| formula | space group | case | method | calculated band gap once filled with Na [eV] |
|---|---|---|---|---|
| Tc4Sr3O12 | Im-3m, no. 229 | element: Na | r2SCAN meta-GGA | 0.00 |